Computed values

compound, symmetry, system, theory, result
CuAl4, R-3m, "(10-11) surface, 12.1 Å film", PBEsol, work function 4.27 eV
triclinic As1 Fe1 O4, No. 2, "neutral Li at an interstitial site, 36-atom host supercell", DD-r2SCANH, calculated widest gap near the Fermi level 1.896 eV; calculated gap between filled and empty levels 0.733 eV; net spin moment of the cell 1 μB; largest spin moment on one atom 4.150 μB